DFT results

[PBEsol ΔSCF on r2SCAN+rVV10 geometries] clean (110) surface of RuAl, Si atom (in Cl2Si; bonded to 2 Cl, and to Ru of the surface) of reacted SiCl4 (split into Cl2Si (on Ru) and 2 × Cl (on Al and Ru)), θ = 1.00 nm⁻² (remark: not checked against measurements; other products may be lower): work-function-corrected Si 2p3/2 binding energy shift vs. Si with 4 bonded Cl neighbours in SiCl4 vapour (Φ of the adsorbate-free surface added) = -4.42 eV
[PBE0-D3(BJ)] gaseous Ga(CF3)Cl2: dipole moment = 0.27 D, highest occupied molecular orbital (HOMO) energy = -9.31 eV, computed HOMO/LUMO gap, ΔE_H-L = 7.27 eV, zero-point vibrational energy = 42.8 kJ/mol, S° at T = 298 K = 406 J/(mol K), strongest IR band position (harmonic) = 1174 cm⁻¹